r2SCAN gives SrMgPt₄ (No. 216) an electric field gradient Vzz at Pt of -23.4 ×10²¹ V/m² and a ηQ(Pt) of 0.00.
r2SCAN+SOC gives La₂CoCu (No. 123) a magnetic anisotropy ΔE of -0.13 meV per magnetic atom.
r2SCAN with HSE06 band edges predicts that a substitutional germanium impurity at the boron site in stillwellite-type barium borophosphate (in the growth that favours it most) (remark: further charges may be stable) has a defect formation energy at the valence band maximum (q = +1) of -1.80 eV.
r2SCAN+U+rVV10 shifted to the HSE06 gap predicts that TlFe₂AuCl₈ (No. 2) has a refractive index (589 nm, 30° from c) of 2.05 and a refractive index (589 nm, 60° from c) of 2.14.
r2SCAN gives Sc2PtGe2 (C2/m) an electric field gradient Vzz at Pt of 16.4 ×10²¹ V/m² and a ηQ(Pt) of 0.49.
r2SCAN with HSE06 band edges gives Mo on V's site in BaAg2MgV2O8 (P-3) (in equilibrium with the phases into which the crystal would decompose) a defect formation energy at the valence band maximum (q = +1) of -1.09 eV, a defect formation energy at the valence band maximum (q = 0) of 2.33 eV and a defect formation energy at the valence band maximum (q = -1) of 6.10 eV.
r2SCAN gives gold-197 Mössbauer spectra of La₂IrPdAu (No. 129) a quadrupolar splitting for Au of -2.75 mm/s, an electric field gradient Vzz at Au of -26.0 ×10²¹ V/m² and a ηQ(Au) of 0.00.
r2SCAN+SOC gives ScMg₃Co₈ (No. 156) a magnetic anisotropy energy density of 0.77 MJ/m³, a magnetic anisotropy ΔE of 0.096 meV per magnetic atom, an anisotropy field of 2.2 T, a magnetic hardness parameter κ of 1.10 and a theoretical maximum energy product of 158 kJ/m³.
r2SCAN+rVV10 predicts that a film of hexagonal CuS (0001) on cubic Nb₃Sn (111) has a work of separation per unit area of 3.29 J/m^2, a minimum atom–atom distance between film and substrate of 2.44 Å and a work function of CuS minus that of Nb₃Sn of 1.87 eV.
r2SCAN+rVV10 predicts that Rb₃AcU₂Te₆ (No. 12) has a computed SOC-corrected band gap of 0.28 eV.
r2SCAN with HSE06 band edges gives a substitutional niobium impurity at the gallium site in ZnInGaO₄ (indium gallium zinc oxide) (No. 160) (remark: further charges may be stable) a trap depth Ec − Et (+2/+1) of 0.25 eV.
r2SCAN predicts that AgCuPS₄ (No. 82) has an rms thermal displacement of Ag atoms parallel to c at 298 K of 0.240 Å, a u_rms,⊥c(Ag, 298 K) of 0.132 Å, an rms thermal displacement of Cu atoms parallel to c at 298 K of 0.154 Å, a u_rms,⊥c(Cu, 298 K) of 0.123 Å, an rms thermal displacement of P atoms parallel to c at 298 K of 0.108 Å and a u_rms,⊥c(P, 298 K) of 0.109 Å.
r2SCAN predicts that BaAuF₆ (No. 12) has a modulus of the gold nuclear quadrupole coupling e²Qq/h of 144 MHz and a max. NQR freq. (Au) of 71.8 MHz.
r2SCAN gives beta-magnesium molybdate a conduction-band polaron mass of 20 m_0.
r2SCAN predicts that Mg₃ZrPt₄ (No. 123) has an elastic constant C11 of 189 GPa.
r2SCAN predicts that Ti₈In (No. 139) has an interstitial electron count per f.u. of 0.25.
r2SCAN gives Ca₃Au₃Si (No. 12) a ηQ(Si) of 0.10.
r2SCAN with HSE06 band edges gives C on N's site in Li8N2Se (I41md) (in the growth that favours it most) a defect formation energy at the valence band maximum (q = +2) of -0.34 eV.
r2SCAN predicts that KBe₂B₃O₇ (No. 15) (at 300 K) has a phononic part of the thermal conductivity of 4.7 W/(m K), an isotopically pure lattice thermal conductivity of 4.8 W/(m K), a lattice thermal conductivity of a polycrystal with 100 nm grains of 3.7 W/(m K), a lattice thermal diffusivity αL of 2.2 mm²/s and a heat-capacity-weighted anharmonic linewidth (% of frequency) of 1.6.
r2SCAN gives Ba₃IrIn₃ (No. 12) an electric field gradient Vzz at Ir of -20.1 ×10²¹ V/m², a ηQ(Ir) of 0.07, a modulus of the iridium nuclear quadrupole coupling e²Qq/h of 397 MHz and a max. NQR freq. (Ir) of 199 MHz.
r2SCAN with HSE06 band edges gives Mn on Sn's site in Ag2MgSnS4 (I-4) (in the growth that favours it most) (remark: further charges may be stable) a defect formation energy at the valence band maximum (q = +1) of 0.60 eV and a defect formation energy at the valence band maximum (q = 0) of 1.10 eV.
r2SCAN gives Pt₂Ge (No. 139) a bandwidth of hyperbolic dispersion of 0.00 eV.
r2SCAN with HSE06 band edges predicts that a substitutional gadolinium impurity at the barium site in Ba₃(BO₃)P (No. 194) (site 2b at 0 0 0.25) (remark: further charges may be stable; 4f levels left out) has a trap level Et − Ev (+1/0) of 2.21 eV and a trap depth Ec − Et (+1/0) of 0.06 eV.
r2SCAN predicts that MnCoRh₄Ga₂ (No. 123) has a Mn 3d partial density of states at the Fermi level per eV per Mn atom of 0.16, a Co 3d partial density of states at the Fermi level per eV per Co atom of 0.55, a Rh 4d partial density of states at the Fermi level per eV per Rh atom of 0.26, a Ga 4s partial density of states at the Fermi level per eV per Ga atom of 0.017 and a Ga 4p partial density of states at the Fermi level per eV per Ga atom of 0.096.